Within PBE0, In2YAlN4 in Cm, monoclinic is found to have a theoretical band gap of 2.5 eV.

Experimentally, unstrained SiC (6H, P63mc) has an electron mass of 0.61 m_e. Within PBE, SiC in P3m1, trigonal (+3% (10-10) biaxial strain, out-of-plane dimension fixed) is found to have a conduction-band effective mass of 0.36 m_0.